r2SCAN gives an In atom (neighbours O at 2.06, 2.08, 2.08, 2.19 and 2.52 Å; nearest metal In at 3.01 Å; 2.3 Å from the defect) at an O vacancy (charge +2; the missing O was bonded to 1 In and 3 Zn; nearest metals Zn at 2.2 Å, In at 2.3 Å, Zn at 2.5 Å, Zn at 2.5 Å and Zn at 3.4 Å) in amorphous oxide with a metal composition of In:Ga:Zn = 3:1:2 (remark: such values missed their lab check, which had only other elements; a learned potential made the glass) a ¹¹⁵In quadrupolar coupling constant C_Q of 362 MHz and a η$_Q$ of 0.70.
HSE06 on r2SCAN geometries predicts that an In atom (bonded to 5 O; 2.86 Å from the defect) at an O vacancy holding two H (charge +2; as one H on metal and a hydroxyl; the missing O was bonded to 2 In, 1 Ga and 1 Zn; nearest metals Ga at 1.7 Å, Zn at 2.0 Å, In at 2.6 Å, In at 2.9 Å and Ga at 3.1 Å) in amorphous InGaZnO4 of low density (5.53 g/cm³) (remark: such values missed their lab check, which had only other elements; a learned potential made the glass) has a ¹¹⁵In quadrupolar coupling constant C_Q of 217 MHz.
r2SCAN predicts that an In atom (bonded to 4 O at 1.99 to 2.17 Å) in amorphous oxide with a metal composition of In:Ga:Zn = 2:1:1 (pristine, quenched model 5) (remark: such values missed their lab check, which had only other elements; a learned potential made the glass) has a ¹¹⁵In quadrupolar coupling constant C_Q of -279 MHz and a η$_Q$ of 0.58.